DFT results

According to RPBE, rock-salt zinc(II) sulfide (remark: doubtful: it includes the strain energy of another functional's geometry) has an energy per atom referenced to form 1 in space group P63mc of 342.1 meV/atom.